OH-terminated α-cristobalite SiO2(101) bearing 4.9 single Si–OH groups per square nanometer, C atom (in CH3; bonded to 3 H, and to O of the surface) of reacted CH2 (turned into CH3 (with H from the slab, on O)), coverage 0.61 × 10¹⁴ cm⁻² | r²SCAN+rVV10 (remark: other products may be lower) | d_C-H 1.09 Å | d(C–O_surf) 1.43 Å | vertical distance above the highest heavy atom of the adsorbate-free surface 0.9 Å